r2SCAN+rVV10 gives lone yttrium adatom on suspended monolayer 1H-MoSe<sub>2</sub> with one oxygen dopant replacing an Se atom of the upper face (where it lands from above, in a periodic sheet of 81 atoms) a highest occupied level relative to vacuum on the atom side of -3.98 eV and a LUMO energy relative to the vacuum level on the atom's side of -3.63 eV. r2SCAN+rVV10 gives one Zr atom on a substrate-free 1T-HfS<sub>2</sub> single layer with an isolated S vacancy in the upper atomic plane of S (where it lands from above, in a periodic sheet of 47 atoms) a highest occupied level relative to vacuum on the atom side of -4.91 eV and a LUMO energy relative to the vacuum level on the atom's side of -4.51 eV. r2SCAN+rVV10 gives one Sr atom on suspended single-layer 1H-MoSe<sub>2</sub> with two vertically aligned Se vacancies, one per face (where it lands, in a periodic sheet of 79 atoms) a highest occupied level relative to vacuum on the atom side of -4.30 eV and a LUMO energy relative to the vacuum level on the atom's side of -3.56 eV.